SrPtMnGe2 (I-4m2)
functional: PBEsol+DMFT
computed E$_{gap}$: 0.00 eV

ordered Mg$_{0.4}$Zn$_{0.6}$S (Imm2, #44), +1% strain applied along the [010] axis
functional: HSE06 hybrid DFT
computed E$_{g}$ (direct): 3.646 eV
strain energy: 0.426 meV atom⁻¹
uniaxial stress (tension positive): 0.749 GPa

Ba$_{5}$YC$_{6}$ (C2/m, #12), +0.75% strain applied along the [010] axis
functional: PET-OMAD-S (machine-learned potential)
atomic volume: 21.9 Å³/atom

InB2NSb2 (P3m1)
functional: rMS-RPBEl
density of states within about 0.2 eV of the Fermi energy: 0.082 states/eV per atom